r2SCAN predicts that monoclinic Ra2Ru3O8 (space group C2/m) has a volume of 15.5 Å³/atom.